| formula | case | method | remark | result |
|---|---|---|---|---|
| gaseous (SiCl3)2O | name: hexachlorodisiloxane | ωB97M-V//ωB97X-D3(BJ) | - | cation relaxation energy (E_relaxed − E_neutral geometry) -0.94 eV |
| gaseous Ge2H4 | name: digermene | ωB97M-V//ωB97X-D3(BJ) | - | cation relaxation energy (E_relaxed − E_neutral geometry) -0.30 eV; anion relaxation energy (E_relaxed − E_neutral geometry) -0.91 eV |
| gaseous SiMe2(OH) | name: hydroxodimethylsilicon | ωB97M-V//ωB97X-D3(BJ) | - | cation relaxation energy (E_relaxed − E_neutral geometry) -1.21 eV; anion relaxation energy (E_relaxed − E_neutral geometry) -0.60 eV |
| gaseous RhF(CO)2 | name: dicarbonylfluororhodium | ωB97M-V//ωB97X-D3(BJ) | - | cation relaxation energy (E_relaxed − E_neutral geometry) -0.31 eV; anion relaxation energy (E_relaxed − E_neutral geometry) -0.41 eV |
| gaseous Bi(NMe2) | name: (dimethylamido)bismuth | ωB97M-V//ωB97X-D3(BJ) | a ground state's spin is unsure; spin-contaminated | cation relaxation energy (E_relaxed − E_neutral geometry) -0.23 eV |
| gaseous Mo(NMe2)2 | name: bis(dimethylamido)molybdenum | ωB97M-V//ωB97X-D3(BJ) | - | cation relaxation energy (E_relaxed − E_neutral geometry) -0.72 eV; anion relaxation energy (E_relaxed − E_neutral geometry) -0.10 eV |
| gaseous Bi(vinyl)3 | name: trivinylbismuth | ωB97M-V//ωB97X-D3(BJ) | - | cation relaxation energy (E_relaxed − E_neutral geometry) -0.51 eV |
| gaseous P(CF3)3 | name: tris(trifluoromethyl)phosphine | ωB97M-V//ωB97X-D3(BJ) | - | cation relaxation energy (E_relaxed − E_neutral geometry) -0.81 eV |
| gaseous MgHEt | name: ethylhydridomagnesium | ωB97M-V//ωB97X-D3(BJ) | - | cation relaxation energy (E_relaxed − E_neutral geometry) -0.57 eV |
| gaseous Mg(OH)2 | name: dihydroxomagnesium | ωB97M-V//ωB97X-D3(BJ) | - | cation relaxation energy (E_relaxed − E_neutral geometry) -0.38 eV |
| gaseous ZnMe(O2CH) | name: (formato)(methyl)zinc | ωB97M-V//ωB97X-D3(BJ) | - | cation relaxation energy (E_relaxed − E_neutral geometry) -0.61 eV |
| gaseous InF3(thf) | name: trifluoro(tetrahydrofuran)indium | ωB97M-V//ωB97X-D3(BJ) | - | positive-ion energy change on relaxing from the neutral's geometry (ion undergoes rearrangement) -1.68 eV; energy of the optimised anion (weakly bound fragments) relative to the anion at the neutral geometry -1.46 eV |
| gaseous Ir(PMe3) | name: (trimethylphosphine)iridium | ωB97M-V//ωB97X-D3(BJ) | - | cation relaxation energy (E_relaxed − E_neutral geometry) -0.18 eV |
| gaseous COCl2 | name: carbonyl chloride | ωB97M-V//ωB97X-D3(BJ) | - | cation relaxation energy (E_relaxed − E_neutral geometry) -0.35 eV |
| gaseous MoH3 | name: molybdenum trihydride | ωB97M-V//ωB97X-D3(BJ) | - | positive-ion energy change on relaxing from the neutral's geometry (ion undergoes rearrangement) -1.44 eV; anion relaxation energy (E_relaxed − E_neutral geometry) -0.63 eV |
| gaseous ZrCl4(OMe2) | name: tetrachloro(dimethyl ether)zirconium | ωB97M-V//ωB97X-D3(BJ) | - | cation relaxation energy (E_relaxed − E_neutral geometry) -1.16 eV; anion relaxation energy (E_relaxed − E_neutral geometry) -0.45 eV |
| gaseous SH(NEtMe) | name: (ethylmethylamido)hydridosulfur | ωB97M-V//ωB97X-D3(BJ) | - | cation relaxation energy (E_relaxed − E_neutral geometry) -1.33 eV |
| gaseous GeCl2(NH2) | name: amidodichlorogermanium | ωB97M-V//ωB97X-D3(BJ) | - | cation relaxation energy (E_relaxed − E_neutral geometry) -1.17 eV; anion relaxation energy (E_relaxed − E_neutral geometry) -1.03 eV |
| gaseous TeO3 | name: tellurium trioxide | ωB97M-V//ωB97X-D3(BJ) | spin-contaminated | cation relaxation energy (E_relaxed − E_neutral geometry) -0.93 eV |
| gaseous WOCl4(NCMe) | name: (acetonitrile)tetrachlorooxotungsten | ωB97M-V//ωB97X-D3(BJ) | - | cation relaxation energy (E_relaxed − E_neutral geometry) -0.94 eV; energy of the optimised anion (weakly bound fragments) relative to the anion at the neutral geometry -0.59 eV |
| gaseous ZnClI | name: chloroiodozinc | ωB97M-V//ωB97X-D3(BJ) | - | cation relaxation energy (E_relaxed − E_neutral geometry) -0.11 eV; anion relaxation energy (E_relaxed − E_neutral geometry) -0.94 eV |
| gaseous SeCl4 | name: selenium tetrachloride | ωB97M-V//ωB97X-D3(BJ) | - | energy change on geometry relaxation after vertical ionization of the neutral (cation breaks into loosely associated fragments) -0.67 eV; anion relaxation energy (E_relaxed − E_neutral geometry) -1.59 eV |
| gaseous AlH2(hmds) | name: (bis(trimethylsilyl)amido)dihydridoaluminium | ωB97M-V//ωB97X-D3(BJ) | - | cation relaxation energy (E_relaxed − E_neutral geometry) -0.68 eV |
| gaseous Hf(NMe2) | name: (dimethylamido)hafnium | ωB97M-V//ωB97X-D3(BJ) | - | cation relaxation energy (E_relaxed − E_neutral geometry) -0.14 eV |